{"formula": "HgBeS2", "sg": "Pna21", "xc": "DFT-HSE06", "theoretical minimum vertical gap between the valence and conduction bands [eV]": 2.61}
{"formula": "tetragonal zircon bismuth vanadate", "xc": "DFT-HSE06", "static k value": 89, "lab value": "BiVO4 (C2/c): static permittivity = 68 (ceramic, microwave frequency)"}
{"formula": "Cu2GaAlO4", "sg": "P-3m1", "xc": "DFT-HSE06", "frequency of the highest optical mode at Γ calculated with the HSE06 hybrid functional, neglecting LO–TO splitting [cm⁻¹]": 803, "band strength A of the most intense infrared absorption with the HSE06 hybrid functional [km/mol per formula unit]": 1963, "ΣI_IR/V (all modes, HSE06) [km/mol per Å³]": 55.69, "fraction of the total IR intensity in the strongest line (HSE06) [%]": 42, "wavenumber of the most intense infrared band calculated with HSE06 [cm⁻¹]": 454}
{"formula": "K2VS2F", "sg": "P2/m", "xc": "DFT-r2SCAN", "magnetic moment [μ_B/atom]": 0.0}
{"formula": "LaTlSn2", "sg": "P4/mmm", "xc": "r2SCAN+rVV10", "formation energy per atom [eV/atom]": -0.6}
{"formula": "LuTa7O19", "sg": "P-6c2", "case": "(0001) face", "xc": "DFT-r2SCAN", "surface energy σ [J/m^2]": 1.6}
{"formula": "Zn2GeSiN4", "sg": "P21", "case": "temperature: 300, mass of: Si, mass: 72.6", "xc": "Boltzmann equation in r2SCAN, with Si's mass set to 72.6", "coherence fraction κC/(κP + κC) at 300 K from r2SCAN BTE calculations with one element's mass modified [%]": 0.36, "r2SCAN BTE 4ph share of heat-carrying phonon scattering at T = 300 K with mass substitution on one element [%]": 3.4, "phonon MFP at 50% κL accumulation at 300 K from the r2SCAN BTE with the atomic mass of one element modified [nm]": 438.4, "r2SCAN phonon thermal conductivity in the a direction at 300 K from Boltzmann transport theory with one element's mass artificially altered [W/(m·K)]": 53.94, "κl,b (300 K, BTE, r2SCAN, mass substitution on one element) [W/(m·K)]": 61.62, "κph ∥ c (300 K, phonon BTE, DFT-r2SCAN, modified mass for one element) [W/(m·K)]": 54.12}
{"formula": "PdPb2", "sg": "I4/mcm", "xc": "r2SCAN+rVV10", "formation energy per atom [eV/atom]": -0.2}
{"formula": "wurtz-stannite Ag2HgGeS4", "sg": "Pmn21", "xc": "DFT-r2SCAN", "incompressibility [GPa]": 58}
{"formula": "BaMg2P2", "sg": "P-3m1", "case": "(20-21) face", "xc": "DFT-r2SCAN", "surface energy σ [J/m^2]": 0.7}
{"formula": "BiAlTeO6", "sg": "P312", "xc": "a fit to the RPA's screening (on r2SCAN's bands)", "reciprocal screening length [Å⁻¹]": 1.38}
{"formula": "beryllium telluride", "sg": "F-43m", "xc": "r2SCAN+rVV10", "maximum thickness-extensional electromechanical coupling k_t² [%]": 0.7, "maximum longitudinal piezoelectric strain coefficient [pC/N]": 2.43, "maximum longitudinal piezoelectric constant e33 [C/m2]": 0.26, "largest thin-film transverse piezoelectric coefficient e31,f [C/m2]": 0.22, "maximum longitudinal piezoelectric voltage coefficient [mV m/N]": 33.3, "maximum energy harvesting figure of merit e31,f²/ε [GPa]": 0.7}